First-principles data

We ran r2SCAN+rVV10 on KNbBr₆ in C2/c, #15 and found that its Nb–Br nearest-neighbor distance is 2.51 angstrom and its K–Br nearest-neighbor distance is 3.32 angstrom. When Ta₂NbB₆ in P6/mmm, #191 is calculated with DFT-r2SCAN, the real part of the dielectric function at 633 nm is -15 and the dielectric loss factor ε″ at 633 nm wavelength is 18.